According to PBEsol, MoWCu₂Rh₂ in Imm2 has a lowest zone-center optical phonon frequency (negative if imaginary) of -68.47 cm-1.